Relaxed structures from a DFT study of the aqueous cleavage of the Si-O bond of Si(CH3)(OH)2-OSiH3 (a cluster model of a low-k organosilicate) by HF; 4 further explicit waters

They can include metastable forms and fragments. Learned potentials proposed many of the starting structures.

The reactants' complex (1 C, 1 F, 17 H, 7 O and 2 Si atoms, singlet), relaxed in B3LYP-D4 in a continuum of water:
28
pbc="F F F"
C 1.554 2.522 0.059
Si 0.151 1.337 -0.037
O -0.34 0.775 1.438
O 0.605 0.074 -0.997
O -1.181 2.061 -0.651
Si -2.577 1.913 -1.508
F 1.243 -0.938 2.731
O 3.07 -1.128 -0.678
O 1.536 -2.556 1.021
O -2.467 -1.021 1.273
O -0.742 -2.222 -0.438
H 1.273 3.409 0.648
H 2.425 2.049 0.54
H 1.855 2.855 -0.947
H 0.278 0.206 1.956
H 0.088 -0.768 -0.921
H -3.017 3.269 -1.91
H -2.352 1.079 -2.714
H -3.622 1.28 -0.666
H 1.381 -1.686 1.972
H 2.27 -0.609 -0.924
H 3.357 -1.562 -1.496
H 2.193 -2.144 0.395
H 0.686 -2.563 0.51
H -1.816 -0.295 1.41
H -3.241 -0.592 0.877
H -1.121 -2.849 -1.073
H -1.489 -1.897 0.129

The products' complex (1 C, 1 F, 17 H, 7 O and 2 Si atoms, singlet), relaxed in B3LYP-D4 in a continuum of water:
28
pbc="F F F"
C 1.803 2.257 0.253
Si 0.01 1.87 0.283
O -0.459 1.341 -1.192
O -0.462 0.845 1.473
O 0.552 -1.59 1.13
Si 2.156 -1.962 1.327
F -0.825 3.217 0.629
O -2.599 -0.281 -1.187
O -0.572 -2.198 -1.171
O -3.159 0.093 1.439
O 1.215 -0.513 -2.494
H 2.386 1.34 0.072
H 2.126 2.69 1.213
H 2.033 2.974 -0.552
H -1.295 0.801 -1.263
H -0.087 -0.079 1.428
H 2.95 -1.493 0.162
H 2.601 -1.263 2.554
H 2.347 -3.426 1.481
H 0.097 -1.87 0.273
H -2.968 -0.158 -0.274
H -3.342 -0.193 -1.803
H -1.371 -1.624 -1.207
H 0.08 -1.725 -1.74
H -3.742 0.834 1.665
H -2.247 0.427 1.593
H 0.723 0.236 -2.09
H 2.05 -0.551 -2.002

An intermediate (1 C, 1 F, 17 H, 7 O and 2 Si atoms, singlet), relaxed in B3LYP-D4 in a continuum of water:
28
pbc="F F F"
C 0.526 -0.555 1.61
Si 1.186 -0.561 -0.142
O 2.789 -0.916 -0.491
O 0.092 -0.353 -1.451
O 1.515 1.173 -0.177
Si 2.641 2.042 -0.99
F 0.81 -2.344 -0.288
O -0.607 2.645 0.648
O -3.272 -0.69 0.379
O -1.754 -2.936 0.316
O -1.952 1.085 -0.887
H 0.667 -1.524 2.111
H 0.993 0.233 2.218
H -0.558 -0.353 1.587
H 2.96 -1.861 -0.612
H -0.256 -1.194 -1.784
H 3.983 1.949 -0.359
H 2.763 1.619 -2.41
H 2.219 3.466 -0.962
H 0.234 2.15 0.455
H -0.771 2.519 1.595
H -1.548 1.763 -0.231
H -2.708 -1.511 0.371
H -3.404 -0.474 1.315
H -2.078 -3.552 -0.359
H -0.811 -2.771 0.083
H -1.139 0.538 -1.201
H -2.519 0.411 -0.341

An intermediate (1 C, 1 F, 17 H, 7 O and 2 Si atoms, singlet), relaxed in B3LYP-D4 in a continuum of water:
28
pbc="F F F"
C -1.363 1.655 1.722
Si -0.593 -0.036 1.785
O 0.787 -0.33 2.673
O -1.053 -1.153 0.601
O 0.735 0.565 0.439
Si 2.41 0.547 0.597
F -1.629 -0.724 2.951
O 0.739 -2.308 -1.174
O 1.291 -0.538 -3.182
O -0.139 1.336 -1.811
O -2.471 -0.084 -1.575
H -2.276 1.715 2.331
H -1.615 1.929 0.686
H -0.646 2.406 2.09
H 0.644 -0.744 3.537
H -1.67 -1.824 0.935
H 2.839 1.446 1.688
H 2.913 1.069 -0.696
H 2.916 -0.824 0.803
H 0.1 -1.899 -0.544
H 0.3 -3.112 -1.49
H 2.243 -0.362 -3.16
H 0.359 0.903 -0.472
H 1.137 -1.218 -2.477
H -3.241 0.392 -1.229
H 0.389 0.75 -2.412
H -2.057 -0.503 -0.788
H -1.047 0.947 -1.829
